First-principles data

r2SCAN+rVV10 predicts that amorphous BCN:H (46 at.% B, 15 at.% C, 10 at.% N and 29 at.% H, mass density 2.484 g cm⁻³) (remark: a learned potential made the glass; the glass is under strong stress) has a cv (harmonic, 500 K) of 1.69 kJ/(kg K) and a cv (harmonic, 600 K) of 1.92 kJ/(kg K).
r2SCAN+rVV10 predicts that silicon sodium zirconium oxide glass (Na/(Si+Na+Zr) = 0.3, Zr/(Si+Na+Zr) = 0.16) (remark: a learned potential made the glass) has a cv (harmonic, 100 K) of 0.291 kJ/(kg K), a cv (harmonic, 150 K) of 0.430 kJ/(kg K), a cv (harmonic, 200 K) of 0.539 kJ/(kg K), a cv (harmonic, 250 K) of 0.625 kJ/(kg K), a cv (harmonic, 300 K) of 0.694 kJ/(kg K) and a cv (harmonic, 400 K) of 0.795 kJ/(kg K).
r2SCAN+rVV10 predicts that Se-As glass (41 at.% As, balance Se) (remark: a learned potential made the glass) has a cv (harmonic, 100 K) of 0.226 kJ/(kg K), a cv (harmonic, 150 K) of 0.269 kJ/(kg K), a cv (harmonic, 200 K) of 0.289 kJ/(kg K), a cv (harmonic, 250 K) of 0.300 kJ/(kg K), a cv (harmonic, 300 K) of 0.307 kJ/(kg K) and a cv (harmonic, 400 K) of 0.313 kJ/(kg K).
r2SCAN+rVV10 gives amorphous C66B34 at 2.006 g/cm³ (remark: a learned potential made the glass) a cv (harmonic, 500 K) of 1.44 kJ/(kg K) and a cv (harmonic, 600 K) of 1.60 kJ/(kg K).
r2SCAN+rVV10 predicts that gallium tin zinc oxide glass (Sn/(Ga+Sn+Zn) = 0.44, Zn/(Ga+Sn+Zn) = 0.1) (remark: a learned potential made the glass) has a cv (harmonic, 500 K) of 0.504 kJ/(kg K) and a cv (harmonic, 600 K) of 0.521 kJ/(kg K).
r2SCAN gives amorphous Ti51Hf26Nb18Al5 (remark: a learned potential made the glass; some cells are partly ordered) a cv (harmonic, 100 K) of 0.183 kJ/(kg K), a cv (harmonic, 150 K) of 0.227 kJ/(kg K), a cv (harmonic, 200 K) of 0.248 kJ/(kg K), a cv (harmonic, 250 K) of 0.259 kJ/(kg K), a cv (harmonic, 300 K) of 0.265 kJ/(kg K) and a cv (harmonic, 400 K) of 0.272 kJ/(kg K).
r2SCAN+rVV10 gives aluminum sodium phosphorus silicon oxide glass (Na/(Al+Na+P+Si) = 0.25, P/(Al+Na+P+Si) = 0.11, Si/(Al+Na+P+Si) = 0.1) (remark: a learned potential made the glass) a cv (harmonic, 500 K) of 1.01 kJ/(kg K) and a cv (harmonic, 600 K) of 1.07 kJ/(kg K).
r2SCAN+rVV10 predicts that Hf-Si-Ge-O glass (cation ratio Hf:Si:Ge = 75:13:12) (remark: a learned potential made the glass) has a cv (harmonic, 100 K) of 0.127 kJ/(kg K), a cv (harmonic, 150 K) of 0.189 kJ/(kg K), a cv (harmonic, 200 K) of 0.239 kJ/(kg K), a cv (harmonic, 250 K) of 0.277 kJ/(kg K), a cv (harmonic, 300 K) of 0.306 kJ/(kg K) and a cv (harmonic, 400 K) of 0.344 kJ/(kg K).